Calculated properties

The (001) surface of YGaO3 (C2/m) (6.0 Å film) was studied in DFT (PBEsol), where its E_surf equals 1.42 J/m². Within MACE-MPA-0 (machine-learned potential), the (0001) surface of ordered Hf0.25Zr0.75 (P63/mmc, no. 194) (d_slab = 7.6 Å) is found to have an E_surf of 1.51 J/m². The (100) surface of NbP (I41md, no. 109) (d_slab = 8.4 Å) was studied in rev-vdW-DF2 (remark: doubtful: it includes the strain energy of another functional's geometry), where its E_surf equals 2.98 J/m². Within DFT (PBE), the (100) surface of ordered Ga0.5Al0.5N (Pmn21, no. 31) (d_slab = 4.8 Å) is found to have an E_surf of 2.01 J/m². The (100) surface of ordered Ta0.5Nb0.5N (Imm2, no. 44) (d_slab = 5.9 Å) was studied in PET-OMat-S (machine-learned potential), where its E_surf equals 2.65 J/m². The (11-20) surface of Al2NP (R3m, no. 160) (d_slab = 3.4 Å) was studied in DFT (r2SCAN) (remark: doubtful: it includes the strain energy of another functional's geometry), where its E_surf equals 0.49 J/m². The (11-20) surface of CSi3 (P3m1, no. 156) (d_slab = 10.1 Å) was studied in r2SCAN+rVV10 (remark: doubtful: it includes the strain energy of another functional's geometry), where its E_surf equals 0.79 J/m². Measurements on SiO2 (phase not stated) find a mean surface energy of 0.287 J/m². Within RPBE, the (001) surface of stishovite (SiO2) (P42/mnm) (5.4 Å film) (remark: doubtful: it includes the strain energy of another functional's geometry) is found to have an E_surf of 0.61 J/m². The (001) surface of rock-salt MnO (d_slab = 17.4 Å) was studied in rigid-ion Morse (force field) (remark: not the ground state), where its E_surf equals 0.96 J/m². The (100) surface of Ti2NbN3 (C2/m) (12.9 Å film) was studied in DFT (PBE), where its E_surf equals 1.20 J/m². The (100) surface of Al2CO (Ima2, no. 46) (d_slab = 7.9 Å) was studied in DFT (r2SCAN) (remark: doubtful: it includes the strain energy of another functional's geometry), where its E_surf equals 1.68 J/m². Within DFT (PBE), the (100) surface of Zr2Ni2In (P4/mbm, no. 127) (d_slab = 10.8 Å) is found to have an E_surf of 1.86 J/m².